Simulation summary

We ran DFT (PBE) on neutral v<sub>Ga</sub> (site 1 of 4) in trigonal InGa<sub>2</sub>N<sub>3</sub> [P3m1] (36-atom supercell) and found that its max. atomic spin moment m<sub>s</sub> is 0.479 μ_B.